Calculated properties

| Crystal | System | Theory | Remark | Stable charge with the Fermi level at the VBM of bixbyite In2O3 [e] |
|---|---|---|---|---|
| complex of one oxygen vacancy and one added nitrogen atom near the boundary between an amorphous Al2O3 film and bixbyite-phase In2O3(001) | in bixbyite In2O3, 7.3 Å from interface 1 | HISS | one site in one model; shallow levels aren't counted; the defect moves or rebonds away from this site; a more oxidized form may be more stable | 5 |